First-principles data

We ran PET-OMat-S (machine-learned potential) on orthorhombic VNb2Ta2C5 (Imm2) and found that its wavenumber of the lowest-lying optical phonon at the Brillouin zone centre (negative if imaginary) is 90.76 cm^-1.

When B2 ZnLa (-1% (111) biaxial strain) is calculated with PBE, the wavenumber of the lowest-lying optical phonon at the Brillouin zone centre (negative if imaginary) is 111.1 cm^-1.